Computed values

According to r2SCAN+rVV10, the (10$\bar{1}$) As$_4$Os surface (space group P2$_1$/c) (remark: may be polar) has a surface energy per unit area of 1.22 J m⁻².

According to DFT-r2SCAN, AcAl$_2$N$_3$ (space group Cmc2$_1$) has a total magnetic moment per atom of 0.00 μB per atom.

At the DFT-r2SCAN level, HgNbTa (space group P4/nmm) shows a D$_{calc}$ of 13.72 g/cc, a formation energy with respect to competing phases of 160 meV/atom, an atomization energy per atom of 4.79 eV per atom and a D(E$_F$) of 0.71 per eV per atom.

According to a calculation of effective masses (r2SCAN on HSE06's structure, without spin-orbit coupling), wurtzite beryllium selenide (space group P6$_3$mc) has a direction-averaged hole mass of 0.81 m_0, a hole effective mass in the lightest direction of 0.71 m_0, a hole effective mass in the heaviest direction of 1.14 m_0, a hole DOS mass of 1.31 m_0, a VB1–VB2 splitting at the VBM of 0.00 eV and a minimum energy spacing between the highest and second-highest valence bands near the band edge of 0.00 eV.

According to DFT-r2SCAN, B3AsO6 (space group Cc) has an average volume per atom of 14.8 Å3/atom.

At the the study of a defect (r2SCAN, along one configuration coordinate) level, nitrogen replacing oxygen (NO) in Bi$_3$LiO$_7$Si (space group P6$_3$) shows a HR factor of the defect of 16.8.

According to DFT-r2SCAN, Mn2C (space group Pbcn) has an average volume per atom of 10.5 Å3/atom.

According to DFT-r2SCAN, FeN$_2$W (space group P6$_3$/mmc) has a bulk modulus of 296 GPa.

At the DFT-r2SCAN level, BiHgNb$_2$Re$_2$Ti$_2$ (space group Pmma) shows a D$_{calc}$ of 11.37 g/cc, a formation energy with respect to competing phases of 80 meV/atom, an atomization energy per atom of 5.23 eV per atom and a D(E$_F$) of 0.68 per eV per atom.

At the DFT-r2SCAN level, skutterudite Sn3Ir2S3 (space group R-3) shows a shear modulus μ of 67 GPa and an elastic modulus (E) of 168 GPa.

At the r2SCAN+rVV10 level, Ga$_3$Na$_3$Se$_8$Si (space group P4/nbm) shows a formation enthalpy of -0.91 eV per atom.

According to DFT-r2SCAN, AuCu$_2$Zn$_3$ (space group Immm) has a shear modulus μ of 34 GPa and an elastic modulus (E) of 95 GPa.

According to DFT-r2SCAN, CuPd$_2$Ta (space group P4/mmm) has a total magnetic moment per atom of 0.00 μB per atom.

At the r2SCAN+U level, FeAsO$_4$·H$_2$O (space group C2/c) shows a bulk modulus of 64 GPa.

At the the study of adsorption in HSE06+D4 (starting from r2SCAN's structures) level, the (101) Ba$_3$GeO$_5$ surface (space group P4/ncc) (remark: at this coverage) shows an energy of adsorption of hydrogen from D4-corrected HSE06 of -0.30 eV.

According to DFT-r2SCAN, the (01$\bar{1}$2) delafossite AgO$_2$Rh surface has a surface energy per unit area of 1.18 J m⁻².